DFT results

r2SCAN+SOC predicts that a (001) slab of Mg2Pd2Ga3 (C2/m) (t_film = 6.2 Å) has a surface energy of 1.40 J/m².
DFT-PBEsol gives a (110) slab of Ti3Ru2Pt (P4/mmm) (t_film = 4.4 Å) a surface energy of 2.11 J/m².
DFT-HSE06 gives the (010) surface of BaMg5Pt2 (Immm) (4.1 Å film) (remark: doubtful: it includes the strain energy of another functional's geometry) a surface energy of 0.76 J/m².
DFT-PBEsol gives a (100) slab of In2BSb3 (I-4m2) (t_film = 8.5 Å) a surface energy of 0.40 J/m².
DFT-r2SCAN predicts that the (111) surface of Mg6Si2N (Fm-3m) (9.8 Å film) has a surface energy of 0.79 J/m².
WC predicts that a (10-10) slab of Ca3RhIn3Ge2 (P-62m) (t_film = 12.7 Å) (remark: doubtful: it includes the strain energy of another functional's geometry) has a surface energy of 1.00 J/m².
vdW-DF-C09 gives a (110) slab of Pt2Cu3 (P42/m) (t_film = 8.2 Å) (remark: doubtful: it includes the strain energy of another functional's geometry) a surface energy of 2.57 J/m².
vdW-DF gives a (010) slab of NaO3 (Imm2) (t_film = 10.8 Å) (remark: doubtful: it includes the strain energy of another functional's geometry) a surface energy of 0.69 J/m².
HISS gives a (100) slab of FePd2Ni6 (C2/m) (t_film = 10.2 Å) (remark: doubtful: it includes the strain energy of another functional's geometry) a surface energy of 1.34 J/m².
DFT-HSE06 predicts that a (10-10) slab of Sr6RhSb2 (P-62m) (t_film = 7.5 Å) (remark: doubtful: it includes the strain energy of another functional's geometry) has a surface energy of 0.44 J/m².
DFT-r2SCAN predicts that a (100) slab of MoFePtNi (I-4m2) (t_film = 3.6 Å) (remark: doubtful) has a surface energy of 2.47 J/m².
DFT-HSE06 predicts that a (001) slab of Sc2CuSe (Cmcm) (t_film = 11.6 Å) (remark: doubtful: it includes the strain energy of another functional's geometry) has a surface energy of 1.15 J/m².
DFT-r2SCAN predicts that a (010) slab of CuIn3 (P21/m) (t_film = 3.9 Å) has a surface energy of 0.84 J/m².
DFT-HSE06 gives a (010) slab of In2Ga2P3As (Cm) (t_film = 10.1 Å) a surface energy of 0.58 J/m².
MACE-MPA-0 (machine-learned potential) gives a (101) slab of BaRh2B2 (I4/mmm) (t_film = 11.0 Å) a surface energy of 1.22 J/m².
vdW-DF3-opt1 predicts that a (10-10) slab of Pd2AuTe6 (P-31m) (t_film = 12.3 Å) (remark: doubtful: it includes the strain energy of another functional's geometry) has a surface energy of 0.84 J/m².
DFT-HSE06 gives a (10-10) slab of Ti3MoRh2 (P-3m1) (t_film = 11.3 Å) (remark: doubtful: it includes the strain energy of another functional's geometry) a surface energy of 2.74 J/m².
PET-OMAD-S (machine-learned potential) gives a (100) slab of SrZn3 (C2/m) (t_film = 10.6 Å) a surface energy of 0.65 J/m².
DFT (LDA) gives a (100) slab of CoNi2Zn (I4/mmm) (t_film = 7.1 Å) (remark: doubtful: it includes the strain energy of another functional's geometry) a surface energy of 2.80 J/m².
DFT (LDA) predicts that a (100) slab of CaNi3Sb2 (C2/m) (t_film = 7.1 Å) (remark: doubtful: it includes the strain energy of another functional's geometry) has a surface energy of 1.30 J/m².
In experiments on Sn (I41/amd), the mean surface energy is 0.68 J/m² (at the melting point). DFT-PBEsol predicts that a (110) slab of Sn (Pa-3) (t_film = 6.4 Å) (remark: doubtful: the cells may differ in a second way, such as a distortion that only some of them made, so their differences needn't come from the stated change) has a surface energy of 0.35 J/m².
r2SCAN+SOC gives the (11-20) surface of Sc2SiSe (R-3m) (7.6 Å film) a surface energy of 1.33 J/m².
DFT-PBEsol predicts that the (11-20) surface of AuGa (P63/mmc) (9.6 Å film) has a surface energy of 0.96 J/m².
HSEsol gives the (110) surface of La3AgO6 (P2/m) (6.4 Å film) (remark: doubtful: it includes the strain energy of another functional's geometry) a surface energy of 0.74 J/m².